Simulation summary

Task: estimate the r2SCAN+rVV10 result for copper tin sulfide (CuSn2S4) [Fd-3m].
Answer: transparency bandwidth above the lowest plasmon energy 0.29 eV, energy width of the hyperbolic regime 0.00 eV, C*ab 3, CIELAB lightness 60, a* (+ red, − green) 2 and CIELAB b* -1

Q: What does DFT-r2SCAN give for calcium dysprosium oxide (Ca4DyO5) [R-3m]?
A: The transparency bandwidth above the lowest plasmon energy is 3.14 eV, the energy width of the hyperbolic regime is 0.95 eV, the C*ab is 48, the CIELAB lightness is 46, the a* (+ red, − green) is 7 and the CIELAB b* is 47.

Task: estimate the DFT-r2SCAN result for lanthanum samarium thorium nitride (LaSm2Th4N7) [P1].
Answer: transparency bandwidth above the lowest plasmon energy 0.47 eV, energy width of the hyperbolic regime 0.00 eV, C*ab 55, CIELAB lightness 41, a* (+ red, − green) 55 and CIELAB b* -4

Task: estimate the DFT-r2SCAN result for Sc18O4N13H [P4/mmm].
Answer: transparency bandwidth above the lowest plasmon energy 0.00 eV, energy width of the hyperbolic regime 0.00 eV, C*ab 40, CIELAB lightness 41, a* (+ red, − green) 40 and CIELAB b* 2

Task: estimate the DFT-r2SCAN result for calcium lanthanum carbide (CaLaC4) [P4/mmm].
Answer: transparency bandwidth above the lowest plasmon energy 0.98 eV, energy width of the hyperbolic regime 0.00 eV, C*ab 56, CIELAB lightness 38, a* (+ red, − green) 55 and CIELAB b* 10

Task: estimate the DFT-r2SCAN result for Ba2MoO4 [I4/mmm].
Answer: transparency bandwidth above the lowest plasmon energy 0.28 eV, C*ab 20, CIELAB lightness 51, a* (+ red, − green) 6, CIELAB b* 19 and lowest of the three principal plasma energies 0.27 eV

Q: What does r2SCAN+rVV10 give for Ba2Sr2Bi3SnO12 [R-3]?
A: The transparency bandwidth above the lowest plasmon energy is 0.27 eV, the energy width of the hyperbolic regime is 0.00 eV, the C*ab is 5, the CIELAB lightness is 40, the a* (+ red, − green) is 5 and the CIELAB b* is -2.

Task: estimate the r2SCAN+rVV10 result for SmCuAsO [P4/nmm].
Answer: transparency bandwidth above the lowest plasmon energy 0.45 eV, energy width of the hyperbolic regime 0.67 eV, C*ab 5, CIELAB lightness 57, a* (+ red, − green) -5 and CIELAB b* -1

Q: What does DFT-r2SCAN give for copper aluminum sulfide (CuAl2S4) [Fd-3m]?
A: The transparency bandwidth above the lowest plasmon energy is 3.00 eV, the energy width of the hyperbolic regime is 0.00 eV, the C*ab is 16, the CIELAB lightness is 33, the a* (+ red, − green) is 0.00 and the CIELAB b* is -16.

Task: estimate the DFT-r2SCAN result for spinel LiTi2O4.
Answer: transparency bandwidth above the lowest plasmon energy 2.61 eV, energy width of the hyperbolic regime 0.00 eV, C*ab 16, CIELAB lightness 31, a* (+ red, − green) -6 and CIELAB b* -15

Q: What does DFT-r2SCAN give for Sc2ZrN3 [P-3m1]?
A: The transparency bandwidth above the lowest plasmon energy is 0.60 eV, the energy width of the hyperbolic regime is 0.09 eV, the C*ab is 50, the CIELAB lightness is 38, the a* (+ red, − green) is 45 and the CIELAB b* is -21.

Task: estimate the r2SCAN+rVV10 result for indium tantalum oxide (In3Ta2O6) [C2/m].
Answer: transparency bandwidth above the lowest plasmon energy 0.26 eV, energy width of the hyperbolic regime 3.00 eV, C*ab 6, CIELAB lightness 80, a* (+ red, − green) 2 and CIELAB b* 6